Within transition-state theory on ωB97M-V//r2SCAN+rVV10, tetrakis(dimethylamido)hafnium adsorbed on a full inhibitor layer of (dimethylamino)trimethylsilane (bound by SiMe3(NMe2) + H* → SiC3H9* + C2H7N; 3.1 per nm²) on hydroxylated monoclinic HfO2(-111), with 2.3 terminal OH and 2.3 bridging OH per nm² (1.31 nm² cell) (remark: not checked against measurements; with estimated vibrations) is found to have a log10 of the rate constant of molecular desorption in s⁻¹ (150 °C) of 11.3 and a log10 of the rate constant of molecular desorption in s⁻¹ (250 °C) of 12.8.